Simulation summary

Na2ClI (#166) by RPBE -> V/N 31.0 Å³/atom
Pb4SSe2Te (#160), -0.5% biaxial strain in the (0001) plane by GFN1-xTB (tight binding) -> V/N 26.2 Å³/atom